## gas-phase dissociative ionization e⁻ + WCpH → WH⁺ + Cp + 2 e⁻
r²SCAN-D4//ωB97X-D3(BJ) results
remark: not checked against measurements
thermochemical threshold energy at 0 K: 12.07 eV

## gas-phase reaction Ca(mmp)2 → Ca(mmp) + mmp, mmp: 1-methoxy-2-methyl-2-propoxo
a collision-limit estimate on CCSD(T)//PBE0-D3(BJ) results
remark: not checked against measurements
log10 of an upper bound on the high-pressure rate constant in s⁻¹ (200 °C): -32.2
log10 of an upper bound on the high-pressure rate constant in s⁻¹ (300 °C): -22.9
log10 of an upper bound on the high-pressure rate constant in s⁻¹ (400 °C): -16.4